Calculated properties

1. Dy2Ge2O7 in C2/m: HSE06 (remark: 4f moments left out) total magnetic moment per atom 0.00 Bohr magnetons per atom
2. AsBaFZn in P4/nmm, #129: r²SCAN+rVV10 total magnetic moment per atom 0.00 Bohr magnetons per atom